First-principles data

1. monoclinic HfO2 (P21/c), H on O's site, threefold O site, charge +1, no free-carrier scattering, averaged over directions: HSE06 (partly with r2SCAN force constants) + T-matrix and Boltzmann transport (remark: the same calculation in r2SCAN missed its lab check on dopants that give free carriers; the defect's scattering is probably a little low; the host's anharmonic force constants fit less well than usual) defect concentration for a 10% reduction in lattice thermal conductivity at 300 K 1.4e+20 cm^-3
2. bixbyite In2O3, O vacancy, q = +2, no scattering by free electrons or holes: r2SCAN + T-matrix and Boltzmann transport (remark: this method missed its lab check on dopants that give free carriers; the defect's scattering is probably a little low; the change in the bonds probably reaches beyond the atoms calculated; a lower structure may have been missed; this charge state may not be the stable one) defect concentration for a 10% reduction in lattice thermal conductivity at 300 K 6.6e+19 cm^-3
3. wurtzite BeO, beryllium-site hafnium (HfBe), charge state +2, free-carrier scattering neglected, directionally averaged: HSE06 (partly with r2SCAN force constants) + T-matrix and Boltzmann transport (remark: the same calculation in r2SCAN missed its lab check on dopants that give free carriers; the defect's scattering is probably a little low; rough, as a distortion around the defect is nearly unstable) defect concentration for a 10% reduction in lattice thermal conductivity at 300 K 3.1e+18 cm^-3, defect concentration for a 50% reduction in lattice thermal conductivity at 300 K 4.5e+19 cm^-3
4. MgO (Fm-3m), As on O's site, charge +1, 2 unpaired electrons, no free-carrier scattering: r2SCAN + T-matrix and Boltzmann transport (remark: this method missed its lab check on dopants that give free carriers; the defect's scattering is probably a little low; leaves out scattering by the defect's spin or reorientation) defect concentration for a 10% reduction in lattice thermal conductivity at 300 K 1.3e+19 cm^-3, defect concentration for a 50% reduction in lattice thermal conductivity at 300 K 2e+20 cm^-3
5. C (#227), interstitial cobalt atom (Co_i), q = -1, no scattering by free electrons or holes: PBEsol (partly with r2SCAN force constants) + T-matrix and Boltzmann transport (remark: the same calculation in r2SCAN missed its lab check on dopants that give free carriers; from a small supercell, whose images affect the defect strongly) defect concentration for a 10% reduction in lattice thermal conductivity at 300 K 9.2e+17 cm^-3, defect concentration for a 50% reduction in lattice thermal conductivity at 300 K 1.2e+19 cm^-3
6. beta-Si3N4, nitrogen-site boron (BN), N site at Wyckoff 2c (C_3 axis), q = 0, B relaxed off-site, orientational average: HSE06 (partly with r2SCAN force constants) + T-matrix and Boltzmann transport (remark: the same calculation in r2SCAN missed its lab check; this method makes the pure crystal's conductivity far too high; a defect's relative effect may be much too large) defect concentration for a 10% reduction in lattice thermal conductivity at 300 K 1.5e+19 cm^-3, defect concentration for a 50% reduction in lattice thermal conductivity at 300 K 2.6e+20 cm^-3
7. ZB InP, indium-site yttrium (YIn), electrically neutral: PBEsol (partly with r2SCAN force constants) + T-matrix and Boltzmann transport (remark: the same calculation in r2SCAN missed its lab check) defect concentration for a 10% reduction in lattice thermal conductivity at 300 K 2.6e+18 cm^-3, defect concentration for a 50% reduction in lattice thermal conductivity at 300 K 5.5e+19 cm^-3
8. wurtzite AlN (P63mc), interstitial Mn, charge +1, no free-carrier scattering, averaged over directions: HSE06 (partly with r2SCAN force constants) + T-matrix and Boltzmann transport (remark: the same calculation in r2SCAN missed its lab check on dopants that give free carriers; the defect's scattering is probably a little low) defect concentration for a 10% reduction in lattice thermal conductivity at 300 K 9.9e+18 cm^-3, defect concentration for a 50% reduction in lattice thermal conductivity at 300 K 1.2e+20 cm^-3
9. zinc blende GeSi, silicon-site manganese (MnSi), ordered supercell, q = 0, 3 unpaired spins: r2SCAN + T-matrix and Boltzmann transport (remark: this method missed its lab check; leaves out scattering by the defect's spin or reorientation; rough, as its electronic state depends on the k-points; the real, disordered material conducts heat much less well; sensitive to a small gap between the defect's levels) defect concentration for a 10% reduction in lattice thermal conductivity at 300 K 5.7e+17 cm^-3, defect concentration for a 50% reduction in lattice thermal conductivity at 300 K 1.4e+19 cm^-3
10. alpha-Al2O3 (R-3c), Ir on Al's site, neutral, averaged over directions: r2SCAN + T-matrix and Boltzmann transport (remark: this method missed its lab check) defect concentration for a 10% reduction in lattice thermal conductivity at 300 K 1.4e+19 cm^-3, defect concentration for a 50% reduction in lattice thermal conductivity at 300 K 2.4e+20 cm^-3
11. ZnInGaO4 (#160), indium-site germanium (GeIn), ordered structure, charge state +1, phonon-carrier scattering neglected, directionally averaged: PBEsol (partly with r2SCAN force constants) + T-matrix and Boltzmann transport (remark: the same calculation in r2SCAN missed its lab check on dopants that give free carriers; the defect's scattering is probably a little low; the real, disordered material conducts heat much less well) defect concentration for a 10% reduction in lattice thermal conductivity at 300 K 1.5e+20 cm^-3
12. rutile SnO2, tin-site arsenic (AsSn), charge state +1, free-carrier scattering neglected, directionally averaged: HSE06 (partly with r2SCAN force constants) + T-matrix and Boltzmann transport (remark: the same calculation in r2SCAN missed its lab check on dopants that give free carriers; the defect's scattering is probably a little low) defect concentration for a 10% reduction in lattice thermal conductivity at 300 K 6.3e+19 cm^-3
13. 4H-SiC, carbon-site copper (CuC), polytype 4H, site C(k), defect charge +3, Cu off-site after relaxation, scattering by free carriers excluded, direction-averaged: HSE06 (partly with r2SCAN force constants) + T-matrix and Boltzmann transport (remark: the same calculation in r2SCAN missed its lab check on dopants that give free carriers; the defect's scattering is probably a little low; may not be converged in the phonon mesh; from a small supercell, whose images affect the defect strongly) defect concentration for a 10% reduction in lattice thermal conductivity at 300 K 1.9e+18 cm^-3, defect concentration for a 50% reduction in lattice thermal conductivity at 300 K 3.1e+19 cm^-3
14. BN (#216), nitrogen-site arsenic (AsN), q = +2, no scattering by free electrons or holes: HSE06 (partly with r2SCAN force constants) + T-matrix and Boltzmann transport (remark: the same calculation in r2SCAN missed its lab check on dopants that give free carriers; the defect's scattering is probably a little low; rough, as its electronic state depends on the k-points; the force constants are rough) defect concentration for a 10% reduction in lattice thermal conductivity at 300 K 1.8e+18 cm^-3, defect concentration for a 50% reduction in lattice thermal conductivity at 300 K 3e+19 cm^-3
15. zinc blende BP (#216), interstitial aluminum atom (Al_i), q = +3, no scattering by free electrons or holes: r2SCAN + T-matrix and Boltzmann transport (remark: this method missed its lab check on dopants that give free carriers) defect concentration for a 10% reduction in lattice thermal conductivity at 300 K 6.9e+18 cm^-3, defect concentration for a 50% reduction in lattice thermal conductivity at 300 K 1.1e+20 cm^-3
16. zinc-blende AlAs (F-43m), Ru on Al's site, charge +1, no free-carrier scattering: r2SCAN + T-matrix and Boltzmann transport (remark: this method missed its lab check on dopants that give free carriers; the defect's scattering is probably a little low) defect concentration for a 10% reduction in lattice thermal conductivity at 300 K 5.4e+18 cm^-3, defect concentration for a 50% reduction in lattice thermal conductivity at 300 K 7.4e+19 cm^-3
17. β-Ga2O3 (C2/m), P on O's site, threefold (two tetrahedral Ga neighbors) O site, charge -1, P relaxed off the site, no free-carrier scattering, averaged over directions: PBEsol (partly with r2SCAN force constants) + T-matrix and Boltzmann transport (remark: the same calculation in r2SCAN missed its lab check on dopants that give free carriers; the defect's scattering is probably a little low) defect concentration for a 10% reduction in lattice thermal conductivity at 300 K 3.4e+19 cm^-3, defect concentration for a 50% reduction in lattice thermal conductivity at 300 K 5.5e+20 cm^-3
18. B4 ZnO, B substitutional on Zn, charge state +1, free-carrier scattering neglected, directionally averaged: r2SCAN + T-matrix and Boltzmann transport (remark: this method missed its lab check on dopants that give free carriers; the defect's scattering is probably a little low) defect concentration for a 10% reduction in lattice thermal conductivity at 300 K 2.7e+19 cm^-3, defect concentration for a 50% reduction in lattice thermal conductivity at 300 K 3.4e+20 cm^-3
19. diamond cubic Si (#227), substitutional cobalt (CoSi), q = -1, no scattering by free electrons or holes: r2SCAN + T-matrix and Boltzmann transport (remark: this method missed its lab check on dopants that give free carriers; rough, as its electronic state depends on the k-points; its structure depends on the supercell's size) defect concentration for a 10% reduction in lattice thermal conductivity at 300 K 1.8e+18 cm^-3, defect concentration for a 50% reduction in lattice thermal conductivity at 300 K 3.8e+19 cm^-3
20. zinc blende GaAs, interstitial aluminum atom (Al_i), q = +1, no scattering by free electrons or holes: r2SCAN + T-matrix and Boltzmann transport (remark: this method missed its lab check on dopants that give free carriers; the defect's scattering is probably a little low) defect concentration for a 10% reduction in lattice thermal conductivity at 300 K 7e+18 cm^-3, defect concentration for a 50% reduction in lattice thermal conductivity at 300 K 1.2e+20 cm^-3
21. zinc-blende InAs (F-43m), Te on As's site, charge +1, no free-carrier scattering: PBEsol (partly with r2SCAN force constants) + T-matrix and Boltzmann transport (remark: the same calculation in r2SCAN missed its lab check on dopants that give free carriers; the defect's scattering is probably a little low; the host's gap nearly or wholly closes in this functional) defect concentration for a 10% reduction in lattice thermal conductivity at 300 K 2.3e+19 cm^-3, defect concentration for a 50% reduction in lattice thermal conductivity at 300 K 4.9e+20 cm^-3
22. wurtzite InN (#186), indium-site aluminum (AlIn), uncharged defects, mean over crystal directions: HSE06 (partly with r2SCAN force constants) + T-matrix and Boltzmann transport (remark: the same calculation in r2SCAN missed its lab check) defect concentration for a 10% reduction in lattice thermal conductivity at 300 K 6.7e+18 cm^-3, defect concentration for a 50% reduction in lattice thermal conductivity at 300 K 1.3e+20 cm^-3